According to r2SCAN meta-GGA, the (100) surface of Y4ZnGa3 [Imm2] (4.0 Å film) has a density of states within about 0.2 eV of the Fermi level of 0.903 states/eV per atom.
At the DFT (PBEsol) level, substitutional P on the N site (site 1 of 4) in TiNbW4N6 [No. 25] (1 of 12 replaced) shows a substitution energy of 2.20 eV.
According to HSE06 hybrid DFT, chalcopyrite copper gallium disulfide [No. 122] has a theoretical widest gap near the Fermi level of 2.184 eV and a theoretical gap between filled and empty levels of 2.184 eV. Experimentally, it has a band gap of 2.49 eV.
According to r2SCAN+SOC, the (100) surface of Cs2TeCl4Br2 [I4/mmm] (7.5 Å film) (remark: doubtful: it includes the strain energy of another functional's geometry) has a surface energy of 0.10 J/m2.